First-principles data

With r2SCAN, we obtain for Ni5Pt6Al (C2/m) an average QTAIM atomic volume of Ni of 10.0 Å³, an average QTAIM atomic volume of Pt of 17.4 Å³ and an average QTAIM atomic volume of Al of 4.7 Å³.
With r2SCAN+rVV10, we obtain for Ba2Bi4Sb (I4/mmm) an average QTAIM atomic volume of Ba of 28.6 Å³, an average QTAIM atomic volume of Bi of 40.6 Å³ and an average QTAIM atomic volume of Sb of 34.9 Å³.
Calculations on orthorhombic Y-Co-In compound YCoIn4 (Cmcm, No. 63) with r2SCAN yield an average QTAIM atomic volume of Y of 17.8 Å³, an average QTAIM atomic volume of Co of 16.5 Å³ and an average QTAIM atomic volume of In of 24.2 Å³.
Calculations on orthorhombic hafnium zirconium oxide (Hf3Zr6O) (Cmc21, No. 36) with r2SCAN yield an average QTAIM atomic volume of Hf of 25.1 Å³, an average QTAIM atomic volume of Zr of 20.8 Å³ and an average QTAIM atomic volume of O of 10.2 Å³.
Calculations on tetragonal Y-In-Al compound Y2In2Al (P4/mbm, No. 127) with r2SCAN yield an average QTAIM atomic volume of Y of 18.4 Å³, an average QTAIM atomic volume of In of 32.5 Å³ and an average QTAIM atomic volume of Al of 24.9 Å³.
Calculations on MnRu4Ga3 (I4/mmm) with r2SCAN yield an average QTAIM atomic volume of Mn of 9.8 Å³, an average QTAIM atomic volume of Ru of 16.1 Å³ and an average QTAIM atomic volume of Ga of 10.9 Å³.
With r2SCAN, we obtain for orthorhombic ZrAsS (Immm, No. 71) an average QTAIM atomic volume of Zr of 13.0 Å³, an average QTAIM atomic volume of As of 22.9 Å³ and an average QTAIM atomic volume of S of 22.2 Å³.
Calculations on NH4SmHP3O10 (P-1) with r2SCAN+rVV10 yield an average QTAIM atomic volume of N of 14.9 Å³, an average QTAIM atomic volume of H of 2.4 Å³, an average QTAIM atomic volume of Sm of 14.6 Å³, an average QTAIM atomic volume of P of 2.8 Å³ and an average QTAIM atomic volume of O of 15.8 Å³.
Calculations on tetragonal Ti-Co-Ni compound TiCoNi2 (P4/mmm, No. 123) with r2SCAN yield an average QTAIM atomic volume of Ti of 8.8 Å³, an average QTAIM atomic volume of Co of 12.2 Å³ and an average QTAIM atomic volume of Ni of 12.3 Å³.
With r2SCAN, we obtain for CaNiCu2 (R-3m) an average QTAIM atomic volume of Ca of 13.0 Å³, an average QTAIM atomic volume of Ni of 15.5 Å³ and an average QTAIM atomic volume of Cu of 16.0 Å³.
Calculations on Ni14CuZn (Amm2) with r2SCAN yield an average QTAIM atomic volume of Ni of 10.7 Å³, an average QTAIM atomic volume of Cu of 10.6 Å³ and an average QTAIM atomic volume of Zn of 10.3 Å³.
With r2SCAN, we obtain for orthorhombic gold tin germanide (Au14SnGe) (Amm2, No. 38) an average QTAIM atomic volume of Au of 18.2 Å³, an average QTAIM atomic volume of Sn of 16.9 Å³ and an average QTAIM atomic volume of Ge of 15.8 Å³.
Calculations on tetragonal Sr-Ag-Zn compound Sr2Ag5Zn2 (P4/mmm, No. 123) with r2SCAN yield an average QTAIM atomic volume of Sr of 18.8 Å³, an average QTAIM atomic volume of Ag of 24.5 Å³ and an average QTAIM atomic volume of Zn of 19.2 Å³.
With r2SCAN, we obtain for orthorhombic K2HBO2 (Cmc21, No. 36) an average QTAIM atomic volume of K of 20.2 Å³, an average QTAIM atomic volume of H of 9.1 Å³, an average QTAIM atomic volume of B of 2.4 Å³ and an average QTAIM atomic volume of O of 19.7 Å³.
Calculations on C4H3Cl4O4Rb (P-1) with r2SCAN+rVV10 yield an average QTAIM atomic volume of Rb of 25.4 Å³, an average QTAIM atomic volume of H of 3.8 Å³, an average QTAIM atomic volume of C of 5.8 Å³, an average QTAIM atomic volume of O of 16.3 Å³ and an average QTAIM atomic volume of Cl of 29.3 Å³.
With r2SCAN, we obtain for orthorhombic lanthanum rhodium silicide (LaRhSi2) (Pnma, No. 62) an average QTAIM atomic volume of La of 21.0 Å³, an average QTAIM atomic volume of Rh of 20.1 Å³ and an average QTAIM atomic volume of Si of 17.7 Å³.
With r2SCAN+rVV10, we obtain for tetragonal K5Cs2O2Br3 (I4/mmm, No. 139) an average QTAIM atomic volume of Cs of 40.5 Å³, an average QTAIM atomic volume of K of 21.6 Å³, an average QTAIM atomic volume of O of 20.1 Å³ and an average QTAIM atomic volume of Br of 46.5 Å³.
Calculations on trigonal SnCs2As2S6 (P-3m1, No. 164) with r2SCAN+rVV10 yield an average QTAIM atomic volume of Cs of 35.9 Å³, an average QTAIM atomic volume of Sn of 15.2 Å³, an average QTAIM atomic volume of As of 20.8 Å³ and an average QTAIM atomic volume of S of 29.7 Å³.
With r2SCAN, we obtain for Zn2MnWN4 (I-42m) an average QTAIM atomic volume of Zn of 10.6 Å³, an average QTAIM atomic volume of Mn of 11.3 Å³, an average QTAIM atomic volume of W of 11.7 Å³ and an average QTAIM atomic volume of N of 13.7 Å³.
Calculations on cubic RbFr2AsF6 (Fm-3m, No. 225) with r2SCAN yield an average QTAIM atomic volume of Fr of 40.3 Å³, an average QTAIM atomic volume of Rb of 23.8 Å³, an average QTAIM atomic volume of As of 10.8 Å³ and an average QTAIM atomic volume of F of 16.5 Å³.
Calculations on orthorhombic copper indium titanium telluride (CuInTiTe3) (Cmcm, No. 63) with r2SCAN+rVV10 yield an average QTAIM atomic volume of Cu of 14.4 Å³, an average QTAIM atomic volume of In of 25.0 Å³, an average QTAIM atomic volume of Ti of 11.5 Å³ and an average QTAIM atomic volume of Te of 33.6 Å³.
Calculations on Rb3LiPa2Te6 (C2/m) with r2SCAN+rVV10 yield an average QTAIM atomic volume of Rb of 29.9 Å³, an average QTAIM atomic volume of Li of 4.7 Å³, an average QTAIM atomic volume of Pa of 23.6 Å³ and an average QTAIM atomic volume of Te of 51.6 Å³.
With r2SCAN, we obtain for monoclinic barium titanium iridium oxide (Ba2Ti3Ir4O18) (P21/c, No. 14) an average QTAIM atomic volume of Ba of 22.5 Å³, an average QTAIM atomic volume of Ti of 7.0 Å³, an average QTAIM atomic volume of Ir of 11.2 Å³ and an average QTAIM atomic volume of O of 12.0 Å³.
Calculations on NaIn(IO3)4 (P21/c) with r2SCAN+rVV10 yield an average QTAIM atomic volume of Na of 8.2 Å³, an average QTAIM atomic volume of In of 11.6 Å³, an average QTAIM atomic volume of I of 15.9 Å³ and an average QTAIM atomic volume of O of 15.3 Å³.
Calculations on tetragonal palladium indium arsenide (Pd6InAs) (P4/mmm, No. 123) with r2SCAN yield an average QTAIM atomic volume of Pd of 15.7 Å³, an average QTAIM atomic volume of In of 14.6 Å³ and an average QTAIM atomic volume of As of 15.2 Å³.
With r2SCAN, we obtain for tetragonal strontium zinc gallium germanide (Sr2ZnGa3Ge4) (P-4m2, No. 115) an average QTAIM atomic volume of Sr of 19.5 Å³, an average QTAIM atomic volume of Zn of 18.0 Å³, an average QTAIM atomic volume of Ga of 19.2 Å³ and an average QTAIM atomic volume of Ge of 25.0 Å³.
With r2SCAN, we obtain for monoclinic potassium europium tantalum oxide (KEu2TaO6) (C2/m, No. 12) an average QTAIM atomic volume of K of 17.3 Å³, an average QTAIM atomic volume of Eu of 15.2 Å³, an average QTAIM atomic volume of Ta of 10.5 Å³ and an average QTAIM atomic volume of O of 14.6 Å³.
Calculations on orthorhombic Cs2PoS2 (Cmc21, No. 36) with r2SCAN+rVV10 yield an average QTAIM atomic volume of Cs of 37.2 Å³, an average QTAIM atomic volume of Po of 35.9 Å³ and an average QTAIM atomic volume of S of 33.0 Å³.
With r2SCAN, we obtain for tetragonal Ca-Ni-Pt-Al compound Ca2NiPt3Al4 (P-4m2, No. 115) an average QTAIM atomic volume of Ca of 13.4 Å³, an average QTAIM atomic volume of Ni of 19.9 Å³, an average QTAIM atomic volume of Pt of 34.9 Å³ and an average QTAIM atomic volume of Al of 7.7 Å³.
With r2SCAN, we obtain for orthorhombic manganese gallium boride (Mn5Ga2B2) (Cmce, No. 64) an average QTAIM atomic volume of Mn of 10.8 Å³, an average QTAIM atomic volume of Ga of 16.0 Å³ and an average QTAIM atomic volume of B of 8.8 Å³.
With r2SCAN+U, we obtain for trigonal MnSr3Si2O8 (P-3m1, No. 164) an average QTAIM atomic volume of Sr of 16.5 Å³, an average QTAIM atomic volume of Mn of 9.2 Å³, an average QTAIM atomic volume of Si of 2.8 Å³ and an average QTAIM atomic volume of O of 15.0 Å³.
Calculations on tetragonal magnesium manganese chromium oxide (Mg30MnCrO32) (P4/mmm, No. 123) with r2SCAN+U yield an average QTAIM atomic volume of Mg of 4.5 Å³, an average QTAIM atomic volume of Mn of 9.1 Å³, an average QTAIM atomic volume of Cr of 9.2 Å³ and an average QTAIM atomic volume of O of 14.0 Å³.